Calculated properties

When the band of the antisymmetric Hf-Cl stretch of Cl bonded to Hf (one mode per cell) at the reacting site before the step O-H* + O-HfCl3* → (O)2HfCl2* + HCl (earlier: HfCl4 binds at O-H and loses Cl as HCl) on amorphous SiO2 with 4.1 OH per nm² (1.5 nm² cell) is calculated with PBEsol (remark: not checked against measurements; one small patch, and a learned potential made the glass; less sure, as it couples to atoms that were held; rough, from few k-points), the IIR per cell (in-plane, x + y) is 35 km/mol.
When the band of the scissor of BH2 bonded to two Si (one mode per cell) at the reacting site after the step BH3(g) + H* → BH2* + H2(g) (at a surface Si atom) on hydrogen-covered 2×1 silicon (001) surface (cell covering 2.4 square nanometres) is calculated with PBEsol (remark: not checked against measurements; the product may have lower forms), the per-cell infrared absorption intensity for light polarized normal to the surface is 3.2 km/mol.